Calculated properties

Ti3V3Al2C4 (P-3m1) by PET-MAD-S 1.6 (machine-learned potential) → formation energy -0.78 eV/atom
Mg2PI (#160) by r²SCAN+D3(BJ) → formation energy -0.81 eV/atom
lanthanum lutetium oxide (LaLuO3) (#140) by vdW-DF → formation energy -3.62 eV/atom
Sn2ZrS5Se (#156) by LDA (remark: doubtful: it includes the strain energy of another functional's geometry) → formation energy -0.87 eV/atom
CoCu3 (#166) by RPBE (remark: doubtful: it includes the strain energy of another functional's geometry) → formation energy 0.09 eV/atom
BiSe (P21/c) by PBE+D4 (remark: doubtful: it includes the strain energy of another functional's geometry) → formation energy -0.19 eV/atom [experimental value: BiSe (P-3m1): formation enthalpy -44 kJ/mol, or -0.228 eV/atom (298.15 K, solution calorimetry)]
TaW2MoN4 (#156) by PET-OMAD-S (machine-learned potential) → formation energy -0.39 eV/atom
YRuB (#189) by PBEsol → formation energy -0.26 eV/atom
RuNi3Si8 (#123) by r2SCAN → formation energy -0.37 eV/atom
Ga2PAs (#31) by r2SCAN → formation energy -0.49 eV/atom
Bi2RuFeO6 (#146) by PBE (remark: not the ground state) → formation energy -1.03 eV/atom
Al2NP (#160) by r2SCAN → formation energy -0.83 eV/atom